Ti5Rh (space group #63), (101) face
functional: DFT (r2SCAN)
surface energy per unit area: 1.85 J/m²

Ca2ZnN (space group #63)
functional: DFT (PBEsol)
heat of formation: -0.61 eV atom⁻¹